[r²SCAN+rVV10 shifted to the HSE06 gap] PaNCl [Pmmn]: refractive index n along [100] at λ = 589 nm = 3.23, nb(589 nm) = 1.75, nc(589 nm) = 2.43
[r²SCAN+U shifted to the HSE06 gap] Na3Ni2SnO6 [P-1]: n(589 nm) at 10° from c = 1.98, index of refraction at 589 nm along a principal axis tilted 60° from a = 2.52, refractive index for 589 nm light polarised at an angle of 31° to the b-axis = 3.68
[r²SCAN+rVV10 shifted to the HSE06 gap] LiTlTcBr6 [P-31c]: n⊥c (λ = 589 nm) = 2.57, nc(589 nm) = 2.71
[r²SCAN shifted to the HSE06 gap] BaCdV2O7 [Pnma]: refractive index n along [100] at λ = 589 nm = 2.05, nb(589 nm) = 2.06, nc(589 nm) = 2.01
[r²SCAN shifted to the HSE06 gap with spin–orbit coupling] LuHPo [P-6m2]: n⊥c (λ = 589 nm) = 3.88, nc(589 nm) = 4.22
[r²SCAN shifted to the HSE06 gap] AgZn2WO6 [P1]: n(589 nm) at 51° from c = 2.29, index of refraction at 589 nm along a principal axis tilted 47° from a = 2.98, refractive index for 589 nm light polarised at an angle of 40° to the b-axis = 4.05
[r²SCAN shifted to the HSE06 gap] Na2Mo3Te3O16 [C2]: nb(589 nm) = 2.14, n(589 nm) at 5° from c = 2.23, refractive index at 589 nm nearly parallel to a* = 2.24
[r²SCAN+rVV10 shifted to the HSE06 gap] AgReO2F4 [P-421m]: n⊥c (λ = 589 nm) = 1.86, nc(589 nm) = 1.84